DFT results

Formula; Space group; Case; Method; Remark; Average vF [10⁵ m/s]
hcp Y; -; -; AM05; doubtful; 2.647
tetragonal ordered Ta0.5Nb0.5P; No. 123; -; LDA; doubtful; 6.207
trigonal InGaNAs; No. 156; -; GGA-PBEsol; doubtful; 4.506
AuCu3-type YIn3; Pm-3m; at 8 GPa; GGA-PBE; doubtful; 6.838